We ran DFT-LDA on CaMg2ZnBi2N6 (P1) (remark: doubtful: it includes the strain energy of another functional's geometry) and found that its formation energy referenced to the P1 phases of CaMg3Bi2N6 and CaZn3Bi2N6 is 5.574 meV per atom.